We ran EAM (force field) on the Fe-Co-Pt-Ni compound Fe2CoPt2Ni3 (Pmmm) (ε_[100] = -1.5%, uniaxial) and found that its cell volume per atom is 11.6 Å3/atom.